Computed values

## BaTa3Se6 in P6_3/mcm
r2SCAN+rVV10 results
formation energy from the elements: -1.25 eV/atom

## MgCu3Al2 in P4/mmm
r²SCAN results
formation energy from the elements: -0.18 eV/atom

## CsRbSnTeSe2 in C2/m
r2SCAN+rVV10 results
formation energy from the elements: -1.00 eV/atom

## Sr2MnTiO6 in P4/mmm
r2SCAN+U results
formation energy from the elements: -3.00 eV/atom

## LiAc2PuS5 in Cmc21
r²SCAN results
formation energy from the elements: -2.25 eV/atom

## C18H32MnN2O8P2 in P-1
r2SCAN+rVV10 results
formation energy from the elements: -0.51 eV/atom

## Mg2In3TiS8 in R-3m
r²SCAN results
formation energy from the elements: -1.16 eV/atom

## Li3CeZr2S6 in C2/m
r²SCAN results
formation energy from the elements: -1.81 eV/atom

## SrCu2BSe4 in I-42m
r²SCAN results
formation energy from the elements: -0.72 eV/atom

## Rb2InP in Amm2
r2SCAN+rVV10 results
formation energy from the elements: -0.38 eV/atom

## Sc6SbAs5 in C2/m
r²SCAN results
formation energy from the elements: -1.49 eV/atom

## InSnF5 in Immm
r²SCAN results
formation energy from the elements: -2.55 eV/atom

## TiSe2 in P-3c1
r2SCAN+rVV10 results
formation energy from the elements: -1.30 eV/atom

## VNiRu2 in P4/mmm
r²SCAN results
formation energy from the elements: -0.18 eV/atom

## Na2Y3AgSe6 in C2/m
r2SCAN+rVV10 results
formation energy from the elements: -1.79 eV/atom

## CrV2O6 in P4_2/mnm
r2SCAN+U results
formation energy from the elements: -2.36 eV/atom

## YCo2In5 in Immm
r²SCAN results
formation energy from the elements: -0.07 eV/atom

## Mg2In2Bi3 in P-1
r2SCAN+rVV10 results
formation energy from the elements: -0.08 eV/atom

## La3Zn4Ga2 in C2/m
r²SCAN results
formation energy from the elements: -0.52 eV/atom

## LaZrAl4 in F-43m
r²SCAN results
formation energy from the elements: -0.46 eV/atom

## K4BeP2 in R-3m
r2SCAN+rVV10 results
formation energy from the elements: -0.51 eV/atom

## KTlMo2O8 in P-3m1
r²SCAN results
formation energy from the elements: -1.88 eV/atom

## Au8In2Al in Immm
r²SCAN results
formation energy from the elements: -0.18 eV/atom

## ZrPd6In in P4/mmm
r²SCAN results
formation energy from the elements: -0.70 eV/atom